DFT results

## BiSbN2F2 (C2/c), sheet, 1 layer
DFT (LDA) results
remark: doubtful: it includes the strain energy of another functional's geometry
formation energy per atom: -0.90 eV per atom

## CdI2-type hafnium(IV) selenide, isolated sheet, 1 layer
PBE0@PBE results
CBM depth below vacuum: 4.30 eV

## Al2InB3N6 (No. 8)
DFT-PBE results
remark: doubtful
hole effective mass (harmonic mean over directions): 0.847 m₀

## ScAl5N6(010) (No. 12), 13.2 Å film
DFT-r2SCAN results
CBM depth below vacuum: 3.54 eV

## PdNi5Al6(001) (No. 12), 12.3 Å film
DFT-PBEsol results
vacuum work function: 4.79 eV

## Be6ZnCdO8 (Imm2)
MACE-MPA-0+D3(BJ) (machine-learned potential) results
formation energy per atom: -2.31 eV per atom

## ordered Mg0.5Zn0.5O (No. 160), Vac_Zn^{×}, 28-atom cell, from the pure elements
DFT-PBEsol results
defect formation energy: 5.94 eV

## LuBa2Cu3O6 (P4/mmm), neutral Cu vacancy (4-fold site), 48-atom cell, from the pure elements
DFT-r2SCAN results
remark: doubtful
defect formation energy: 1.12 eV